At the HSE12 level, CaMg2Au3 (P4/mmm, No. 123) shows a lowest zone-center optical phonon frequency (negative if imaginary) of 52.44 cm⁻¹.